DFT results

With DFT-r2SCAN, we obtain for a Ga atom (bonded to 4 O; 3.54 Å from the defect) at an O vacancy (charge +2; the missing O was bonded to 1 In, 1 Ga and 1 Zn; nearest metals Zn at 1.7 Å, In at 2.3 Å, Ga at 2.3 Å, Ga at 3.3 Å and Zn at 3.5 Å) in low-density a-InGaZnO₄ (ρ = 4.75 g/cm³) (remark: such values missed their lab check; a learned potential made the glass) a ⁷¹Ga C_Q of -12.4 MHz and an EFG asymmetry parameter η of 0.67.